First-principles data

We ran PET-MAD-S 1.6 (machine-learned potential) on Ag4Zn5Al [P4/mmm] and found that its volume per atom is 15.5 Å³/atom.